r²SCAN+rVV10//rev-vdW-DF2 run on surface reaction SiOC(CH3)(CHC(CH3)(O))(ads) → acac(ads) + Si(ads) on Rh(100), acac: acetylacetonate (remark: the same calculation in rev-vdW-DF2 missed its lab check; the barrier may be too low, as DFT didn't follow the whole path) finished: activation barrier from the adsorbed reactant = 0.57 eV
rev-vdW-DF2 run on the reaction IrCl(CO)3* → IrCl(CO)2* + CO* on Ir(111) precovered with 11.6 Al per nm², 1.03 nm² cell (remark: this method missed its lab check on clean surfaces' barriers; the surface itself rearranges; an adsorbed state may be short-lived; it may split as it lands; the search may have missed a lower arrangement of the layer; the path may rise further; only an estimate, as no saddle converged; further bonds break past the saddle) finished: activation barrier from the adsorbed reactant = 2.06 eV
r²SCAN+rVV10//rev-vdW-DF2 run on reaction Ru(C6H6)(chd)* → Ru(cyclo[CCHCHCHCHCH])(chd)* + H* on Ru(10-15) precovered with 5.9 O per nm², 1.69 nm² cell, chd: 1,3-cyclohexadiene (remark: the same calculation in rev-vdW-DF2 missed its lab check on clean surfaces' barriers; the layer rearranges into a higher form than its reference, and a lower one may exist; an adsorbate's ring lies on the surface, and has nearly left its metal; the search may have missed a lower arrangement of the layer) finished: activation barrier from the adsorbed reactant = 0.56 eV
rev-vdW-DF2 run on decomposition of surface-bound MoO2Cl2 to surface-bound MoOCl2 and O on Mo(110) with 7.1 coadsorbed CO per nm², 1.12 nm² cell (remark: this method missed its lab check on clean surfaces' barriers; it may split as it lands) finished: activation barrier from the adsorbed reactant = 0.42 eV